First-principles data

When Nd-doped m-Hf0.5Zr0.5O2 (P21/c), 18.8 cat% Nd, with 4.69% compensating O vacancies (fully relaxed Hf13Zr13Nd6O61 supercell, one special quasi-random structure) is calculated with r2SCAN+rVV10 (remark: a more distorted form of the stress-free monoclinic phase is lower), the average QTAIM atomic charge of Nd is 2.20 e, the average QTAIM atomic charge of Hf is 2.72 e, the average QTAIM atomic charge of Zr is 2.66 e and the average QTAIM atomic charge of O is -1.36 e.

We ran r2SCAN+rVV10 on Nd-substituted polar orthorhombic ZrO2 with Nd on 6.25% of cation sites and 1.56% of the O sites vacant to compensate it ((001) film, +2% biaxial strain, one Zr30Nd2O63 SQS) and found that its average QTAIM atomic charge of Nd is 2.21 e, its average QTAIM atomic charge of Zr is 2.69 e and its average QTAIM atomic charge of O is -1.35 e.